Within MACE-MPA-0 (machine-learned potential), a neutral Ag monovacancy (next to 7 Ag and 3 Sb) in Ag<sub>3</sub>BaSb<sub>2</sub> in P-1 (24-atom cell, from the pure elements) is found to have an E<sub>form</sub> of 0.22 eV.
PtTeSeS<sub>3</sub> in P-1 was studied in DFT (LDA) (remark: doubtful: it includes the strain energy of another functional's geometry), where its mixing enthalpy with respect to C2/m PtTeSe<sub>4</sub> and C2/m PtTeS<sub>4</sub> equals -2.070 meV per atom.
Within DFT (r2SCAN), Pd<sub>3</sub>V<sub>13</sub> in Amm2 is found to have a lattice parameter a of 6.027 Å, a unit-cell edge length b of 8.517 Å and a unit cell dimension c of 8.395 Å.
Within r2SCAN+SOC, a neutral interstitial H atom in Zn<sub>8</sub>Ca<sub>3</sub>Sr in P3m1 (36-atom cell, from the pure elements) (remark: doubtful: it includes the strain energy of another functional's geometry) is found to have an E<sub>form</sub> of -0.11 eV.
A neutral Ir-on-Ga antisite defect (10-fold site) in Ga<sub>4</sub>Ir<sub>2</sub>Sc in R-3m (49-atom cell, from the pure elements) was studied in BEEF-vdW (remark: doubtful: it includes the strain energy of another functional's geometry), where its E<sub>form</sub> equals 0.74 eV.
A 2D slab of ScBiTe<sub>3</sub> in R3m (2 layers) was studied in HSE06+D3 (remark: doubtful), where its cleavage energy E<sub>cl</sub> equals 0.28 J/m^2.
Within DFT-PBEsol, Nb substituting for Si in β1-trinickel silicide (1 in 8) is found to have a lattice parameter a of 3.483 Å, an average bond length at the dopant site (12 nearest neighbors) of 2.507 Å and a change in average atomic volume of 1.930 %.
BiSc<sub>2</sub>La<sub>2</sub>Sb (100) in I4mm (6.8 Å film) was studied in vdW-DF3-opt2 (remark: doubtful: it includes the strain energy of another functional's geometry), where its surface energy per unit area equals 1.11 J/m^2.
Within DFT-PBEsol, Al substituting for Pt in GaIn<sub>8</sub>Pt<sub>3</sub> in Pm-3m (1 in 6) is found to have a substitution energy E<sub>sub</sub> of 1.87 eV.
Ag<sub>2</sub>Mg<sub>2</sub>SrBa in Fmm2 was studied in DFT-PBEsol, where its atomic volume equals 28.9 Å^3/atom.
Within DFT (r2SCAN), Hf substituting for Nb in fergusonite lanthanum niobate in C2/c (1 in 4) is found to have a total magnetization of the cell of 1 Bohr magnetons and a largest on-site spin moment of 0.279 Bohr magnetons.
Within hybrid DFT (HSE06), a neutral In monovacancy (next to 10 In and 2 Y) in In<sub>7</sub>Y in Fm-3m (32-atom cell, Y-rich) (remark: doubtful: it includes the strain energy of another functional's geometry) is found to have an E<sub>form</sub> of 0.40 eV.
Within DFT (r2SCAN), the neutral Nb self-interstitial in NbTaY<sub>2</sub>Si<sub>2</sub> in P-4m2 (24-atom cell, from the pure elements) is found to have an E<sub>form</sub> of 4.35 eV.
Within hybrid DFT (HSE06), LuTeH in P-6m2 is found to have an effective mass of electrons of 0.28 m_0.
Within hybrid DFT (HSE06), Ru<sub>2</sub>V<sub>5</sub> (100) in C2/m (4.6 Å film) is found to have a calculated energy gap of 0.00 eV.
ScGeSe in P4/nmm was studied in PET-OMat-S (machine-learned potential), where its E<sub>f</sub> equals -1.06 eV/atom.